* Li2CaBr4 (C2/m, #12), (1 1 0) surface plane, 12.1 Å thick film: r²SCAN E_vac − E_VBM 7.30 eV
* GaBP2 (P3m1, #156), (11-20) surface plane, 7.0 Å thick film: MS0 E_vac − E_VBM 5.58 eV
* Rb2SrSn2Se4 (C2/m, #12), (0 1 0) surface plane, 8.4 Å thick film: rMS-RPBEl E_vac − E_VBM 3.88 eV
* CdHg2Zn2Te5 (C2, #5), (1 0 0) surface plane, 10.0 Å thick film: HSE E_vac − E_VBM 5.84 eV